Simulation summary

AuPS2 (Cm) | r2SCAN+rVV10 shifted to the HSE06 gap | refractive index at long wavelengths: 3.42 | electronic permittivity: 11.7 | refractive index at 589 nm: 3.86 | birefringence at long wavelengths: 1.141 | birefringence at 589 nm: 1.395 | onset of direct absorption at 1 per μm: 1.23 eV
Cu2 Na2 O11 Si4 (#2) | r2SCAN shifted to the HSE06 gap | refractive index at long wavelengths: 1.54 | electronic permittivity: 2.37 | refractive index at 589 nm: 1.56 | birefringence at long wavelengths: 0.072 | birefringence at 589 nm: 0.082 | Abbe number: 47